According to DFT-r2SCAN, an In atom (bonded to 5 O and 1 H; to 5 O without the defect; 2.07 Å from the defect) at interstitial H (charge -1; as H on metal; nearest metals Ga at 1.7 Å, In at 2.1 Å, Zn at 3.5 Å, Ga at 3.6 Å and Ga at 3.8 Å) in amorphous In-Ga-Zn oxide (In:Ga:Zn = 1:2:1) (remark: such values missed their lab check, which had only other elements; a learned potential made the glass; usually not the lowest form at this charge; includes a lasting rearrangement of the glass) has a C_Q(¹¹⁵In) of 394 MHz and an EFG tensor asymmetry of 0.32.